Cu2GeTe2S (Imm2) by DFT (r2SCAN) → magnetization M 0.0 μB/atom
BePtBr6 (P1) by DFT (r2SCAN) → atomic volume 30 Å^3/atom